Computed values

| crystal | system | functional | remark | result |
|---|---|---|---|---|
| a-Al₂O₃ (7.2 OH/nm²) | reaction MoCl5 → MoCl4* + Cl* at a full inhibitor layer of pivalic acid (bound by tBuCOOH + OH* → C5H9O2* + H2O; 3.6 per nm²), less one molecule per cell,, 1.11 nm² supercell, gas pressure 10 Pa | transition-state theory on optB88-vdW//r2SCAN+rVV10 | not checked against measurements; a surface atom is drawn up, over an unknown barrier; from a constrained structure, not a true saddle; in the adsorbed product the ligand only bridges to the surface; one patch of a glass that a learned potential made; other bonds change too; the constraint may raise the top; the slab has a lower form; with estimated vibrations | log10 of the net turnover frequency in s⁻¹ at 250 °C, neglecting competing reactions -1.3; log10 of the net turnover frequency in s⁻¹ at 400 °C, neglecting competing reactions -1.5; log10 of the net turnover frequency in s⁻¹ at 550 °C, neglecting competing reactions -1.9 |
| ZnBr on W(110) | - | rev-vdW-DF2 | some starts fell apart, so it may be short-lived | net QTAIM charge on the adsorbate -0.35 e; adsorption-induced work function change at a coverage of one adsorbate per 1.14 nm² -0.18 eV; wavenumber of the stiffest harmonic adsorbate mode 190 cm-1 |